Calculated properties

Sn(CH₂)(CH₃)₃ + NH₃ abstraction channel of the gas-phase Sn(CH₃)₄ + NH₂ reaction by ωB97X-D3(BJ) => entropy of the doublet transition state relative to the separated reactants at 298 K and 1 bar -120.2 J/(mol K), ΔZPE‡ (doublet, relative to separated reactants) -2.1 kJ mol⁻¹
gas-phase reaction Ti(NCO)(OMe)3 → Ti(OMe)3 + NCO by a collision-limit estimate on PBE0-D3(BJ) (remark: not checked against measurements) => log₁₀ of the upper-bound high-pressure-limit rate coefficient in s⁻¹ at 200 °C -27.0, log₁₀ of the upper-bound high-pressure-limit rate coefficient in s⁻¹ at 300 °C -18.9, log₁₀ of the upper-bound high-pressure-limit rate coefficient in s⁻¹ at 400 °C -13.2
H₂-based thermal ALD of iridium on Ir(211) from the acetylacetonate precursor Ir(C₂H₄)₂(acac), doses: 10 Pa for 2 s then 100 Pa for 10 s, with 5 s purges, acac: acetylacetonate by a mean-field microkinetic model on RPBE//rev-vdW-DF2 (worse than guessing on published processes) (remark: this model missed its lab check; every site acts as a step edge in the model; the model has no sink for the precursor's carbon, so any that stays limits growth; no growth of Ir; that may be false, as this functional puts deposition too far uphill) => net number of Ir atoms deposited per unit area per cycle at 100 °C 0.018 atoms/nm², net number of Ir atoms deposited per unit area per cycle at 200 °C 0.028 atoms/nm²
Pca2₁ ZrO₂ with La on 12.5% and W on 6.25% of the cation sites, zero pressure, single Zr₂₆La₄W₂O₆₄ SQS realization, uniform (no nucleation or domain walls) switching through the tetragonal phase by DFT (LDA) (remark: the same calculation in r2SCAN+rVV10 missed its lab check; probably an upper bound; the tetragonal structure is distorted; real films switch at far lower fields) => intrinsic switching field from the maximum slope of the energy path, forward 10.3 MV/cm, Ec,int from the path's maximum slope, backward direction 11.8 MV/cm
MgO [Fm-3m], F on O's site next to N on O's site, charge 0, atom: F with 6 Mg at 2.14 to 2.28 Å, part of the defect by HSE06 ΔSCF on r2SCAN geometries (remark: such values missed their lab check, which had only other elements) => ΔEB(F 1s) relative to F_O (q = +1) -0.55 eV
gaseous Ti(NMe2)3(OSiH3)⁺, doublet, cation of: tris(dimethylamido)(siloxo)titanium by ωB97X-D3(BJ) => vibrational zero-point energy 7.519 eV
GaN, cadmium substitutional on gallium next to a germanium substitutional on gallium, in the q = 0 charge state by DFT-r2SCAN => avg. Bader charge (4 Ga sites, 4.2 Å from defect center) 1.62 e, avg. Bader charge (2 Ga sites, 4.8 Å from defect center) 1.62 e
a single Cr adatom at an A step (with a square microfacet) of Cu(111) by transition-state theory on r2SCAN+rVV10 (remark: this method missed its lab check on barriers) => ledge-diffusion hop rate per path along the step bottom at 25 °C 1.5e+09 s⁻¹, ledge-diffusion hop rate per path along the step bottom at 100 °C 7.1e+09 s⁻¹, ledge-diffusion hop rate per path along the step bottom at 250 °C 4e+10 s⁻¹, ledge-diffusion hop rate per path along the step bottom at 400 °C 1e+11 s⁻¹
amorphous SiO2 of ordinary density, built by bond switching, reaction Si-O + HCl → Si-Cl + H-O of one molecule with one Si-O bond, at one 1.63 Å bond picked for a low product, with the attacked Si bonded to 4 O, and the leaving O to 2 Si at an angle of 130° to the bond, with the molecule beside it, before it reacts by r2SCAN+rVV10 (remark: the glass is a bond-switching model) => Bader effective charge of the Si being attacked 3.26 e, Bader charge on the leaving O atom -1.64 e, QTAIM charge of the molecule's Cl atom -0.38 e, net Bader charge on the transferring H 0.37 e
gas-phase ion-pair formation e⁻ + Ti(CH2Ph)Cl3 → Ti(CH2Ph)Cl2⁺ (rearranged) + Cl⁻ + e⁻ by B2GP-PLYP-D3(BJ)//ωB97X-D3(BJ) (remark: not checked against measurements) => thermodynamic threshold energy at 0 K 6.92 eV
amorphous In-Ga-Zn oxide (In:Ga:Zn = 2:2:1), O atom (of a hydroxyl; neighbours Zn at 2.08 Å (which has 4 O), Zn at 2.08 Å (5 O), In at 2.18 Å (5 O); H at 0.988 Å; 0.99 Å from the defect) at interstitial H (charge +1; as a hydroxyl; nearest metals Zn at 2.5 Å, Zn at 2.6 Å, Ga at 2.7 Å, In at 2.7 Å and In at 2.9 Å), 1 eV broadening, energy scale calibrated to ZnO's measured peak by r2SCAN with half a core hole (remark: not checked against measurements; a learned potential made the glass) => O K-edge absorption cross section at the 1st of 3 peaks 1.00 Mb, O K-edge XANES peak height (absolute cross section, 2nd of 3 peaks) 1.17 Mb, O K-edge XAS peak height (absolute cross section, 3rd of 3 peaks) 1.19 Mb
ordered Hf₀.₅Zr₀.₅O₂ [Pc], oxygen–zirconium divacancy, O position, neighbour shell 1 Hf + 2 Zr averaging 2.11 Å, spin moment 0 μB at q = -2, 1 μB at q = -3 by DD-r2SCAN => configuration coordinate displacement ΔQ for the -2/-3 transition 3.07 amu^½ Å, largest atomic displacement between the -2 and -3 charge states 0.29 angstrom
the reaction Ru(cymene)(chd)* → Ru(cyclo[C(CH(CH2)(CH3))CHCHC(CH3)CHCH])(chd)* + H* on Ru(10-15) precovered with 5.9 O per nm², 1.69 nm² cell, chd: 1,3-cyclohexadiene, cymene: p-cymene by harmonic transition-state theory on RPBE//rev-vdW-DF2 (remark: the layer rearranges into a higher form than its reference, and a lower one may exist; the search may have missed a lower arrangement of the layer; may be too fast, as any rise to the separated fragments isn't counted) => log10 of the probability of reaction per impinging gas molecule at 300 °C, provided the layer does not block it -20.9
H interstitial in 1:1:1 (In:Ga:Mg) amorphous In-Ga-Mg oxide by HSE06 (relaxed in HSE06) (remark: a learned potential made the glass; not checked against measurements) => site-to-site spread (SD) of the lowest single-hop O–O proton transfer barrier, q = +1 0.30 eV
fluorinated ZnO(101̄0) in the wurtzite structure, 11.9×10¹⁴ F/cm², ligand transfer F* + Zn(C2H5)2 → C2H5* + ZnF(C2H5), which hands C2H5 to a top Zn atom (originally bonded to 4 F and 1 O), 1.34 nm² supercell by RPBE//r2SCAN+rVV10 (remark: r2SCAN+rVV10 missed its lab check on barriers; other bonds change too; the saddle may be that of another motion; the surface is metastable, as it has a lower form) => transition-state energy relative to the separated reactants 0.85 eV, reverse barrier from the adsorbed products 0.07 eV
Si, substitutional zinc next to a chromium interstitial defect, charge -1, spin 5/2, about C3v symmetry, nucleus: Si with 4 Si at 2.36 to 2.41 Å and 1 Cr at 2.77 Å, 2.77 Å from the atom with the most spin, mean of 3 alike by r2SCAN on HSE06 geometries (remark: the isotropic part lacks core polarization) => isotropic HFCC of ²⁹Si 3.25 MHz, b(²⁹Si) (A∥ = a + 2b) -1.43 MHz
sapphire (Al₂O₃), fluorine substitutional on oxygen next to a fluorine substitutional on oxygen, charge +1, spin 1/2, about C2 symmetry, nucleus: Al with 4 O at 1.80 to 1.99 Å, with the most spin, mean of 2 alike by DFT-HSE06 (remark: this charge is never the stable one; the isotropic part lacks core polarization) => ²⁷Al principal hyperfine constant Aii (smallest in magnitude) 585 MHz, intermediate-magnitude principal component of A(²⁷Al) 586 MHz, ²⁷Al principal hyperfine constant Aii (largest in magnitude) 659 MHz
amorphous Ga-Zn oxide (Ga:Zn = 1:2), O atom (neighbours Zn at 1.94 Å (which has 3 O), Ga at 1.95 Å (4 O), Zn at 2.02 Å (4 O), Zn at 2.14 Å (5 O); 3.47 Å from the defect) at an O vacancy (charge +2; the missing O was bonded to 1 Ga and 3 Zn; nearest metals Zn at 2.3 Å, Zn at 2.4 Å, Zn at 2.7 Å, Ga at 3.0 Å and Ga at 3.5 Å) by DFT-r2SCAN (remark: not checked against measurements; a learned potential made the glass; without the cell's charged background, about 0.2 eV higher per unit of positive charge; with the core hole its sign may differ) => initial-state chemical shift of the O 1s binding energy from its mean in the defect-free film 0.65 eV, change in the atom's initial-state O 1s binding energy on introducing the defect 0.43 eV
monoclinic HfO2 [P21/c], Nb on Hf's site next to Sr on Hf's site, in its lowest form at each charge by DD-r2SCAN (remark: the pair may not be bound; the supercell may bias an open shell's anisotropy; not checked against measurements) => dE_f/dε_∥ ((001) biaxial strain, tension positive, charge state -3, EF = E_VBM) -387 meV/%, strain coefficient of the formation energy for uniaxial stress along [100], tension positive, charge state q = -3, EF = VBM -232 meV/%
clean Ge(111) 2×2 surface with Ge adatoms, reaction AsH2C(CH3)3(g) → AsHC(CH3)3* + H* (dissociative adsorption; AsHC(CH3)3 goes to the Ge rest atom and H to the Ge adatom) at an adatom and the nearest rest atom (bare Ge and bare Ge), 1.66 nm² supercell by r2SCAN+rVV10 => d(As–Ge) at the TS (bond formed) 2.52 angstrom, d(H–Ge) at the TS (bond formed) 1.92 angstrom, R(As-H) in the transition-state geometry, bond broken 1.72 angstrom, minimum possible magnitude of the imaginary frequency at the saddle point 190 1/cm
loss of one H atom from adsorbed SiH₂I to the Si/Ti-terminated Ti₅Si₃(0001) surface, leaving SiHI* and H* by r2SCAN+rVV10//rev-vdW-DF2 (remark: the same calculation in rev-vdW-DF2 missed its lab check; run without spin, with rev-vdW-DF2's change with spin added; the program warned about an electronic state) => intrinsic activation energy of the surface step, from the adsorbed reactant 0.52 eV
ZrC [Fm3̄m], Co dissolved, chemical-potential range limited by precipitation of the pure elements or by vacancies forming spontaneously, without other compounds as competing phases by PBEsol on r2SCAN geometries (remark: not checked against measurements) => equilibrium interstitial diffusion activation energy Q in the Zr-rich limit, measured from its lowest-energy site 2.20 eV, equilibrium interstitial diffusion activation energy Q in the C-rich limit, measured from its lowest-energy site 1.87 eV
clean β-Si₃N₄(0001) slab, band of the rock of CH3 bonded to N (the 2nd highest in wavenumber of 3 such; 2 modes per cell) at the reacting site after the step SiMe3(NMe2) → SiMe3* + NMe2*, 1.5 nm² surface cell by r2SCAN+rVV10 (remark: such values missed their lab check in r2SCAN+rVV10; the product may have lower forms) => minimum harmonic wavenumber among the band's modes 1119 1/cm, maximum harmonic wavenumber among the band's modes 1152 1/cm
amorphous InGaZnO₄ (a-InGaZnO₄), In atom (neighbours O at 2.13, 2.14 and 2.32 Å; nearest metal Zn at 2.88 Å; 2.36 Å from the defect) with the most spin in its sphere at an O vacancy holding one H (charge 0; as H on metal; the missing O was bonded to 3 In and 1 Zn; nearest metals Zn at 1.8 Å, In at 2.2 Å, In at 2.4 Å, In at 2.4 Å and Ga at 3.7 Å) by DFT-r2SCAN (remark: a learned potential made the glass; it may ionize in a larger cell; this form is never the stable one in HSE06) => l = 0 component of the spin population in the atom's PAW augmentation sphere 0.192 electrons, p component of the local spin magnetization in the PAW sphere 0.055 electrons, d-orbital spin population in the atom's PAW sphere -0.002 electrons